Calculated properties

| Compound | Space group | Case | Method | Result |
|---|---|---|---|---|
| Sc-Ru-In compound ScRuIn | P-62m | (10-10)-oriented surface, 4.4-Å-thick slab | HSE06 | calculated bandgap 0.00 eV |
| scandium zirconium nitride Sc₂ZrN₃ | - | slab model of the (001) surface, film thickness ~10 Å, {110}-oriented with respect to the parent cubic axes | HISS | density of states within about 0.2 eV of the Fermi energy 0.268 states/eV per atom |